Calculated properties

orthorhombic Ti$_2$SiGe (Pmma), (100)-plane biaxial strain: +3% by PET-MAD-S 1.6 (machine-learned potential) (remark: doubtful: it relaxed to a cell whose proportions differ from the given one's by over 8%) => strain-induced change in total energy 4.301 meV/atom, half-trace of the in-plane stress tensor (compression negative) 1.380 GPa